Q: What does r2SCAN+rVV10 give for NaHg2O2Br (C2/c, no. 15)?
A: The crystal density is 7.52 g cm⁻³, the ΔE vs. competing phases is -18 meV atom⁻¹ and the cohesive energy of the solid is 2.55 eV atom⁻¹.

Q: What does r2SCAN meta-GGA give for the Zr-Hg-Zn compound Zr5HgZn4 (R-3m, no. 166)?
A: The crystal density is 8.00 g cm⁻³, the ΔE vs. competing phases is 32 meV atom⁻¹, the cohesive energy of the solid is 3.76 eV atom⁻¹ and the density of states at the Fermi level is 0.20 per eV per atom.

Task: estimate the r2SCAN meta-GGA result for Y2Co2H9 (C2/m).
Answer: crystal density 4.65 g cm⁻³, ΔE vs. competing phases 90 meV atom⁻¹, cohesive energy of the solid 3.38 eV atom⁻¹ and density of states at the Fermi level 0.03 per eV per atom

Task: estimate the DFT (PBE) result for Nd2MgSiO6 (Fm-3m, no. 225) (ISPIN = 1).
Answer: crystal density 6.66 g cm⁻³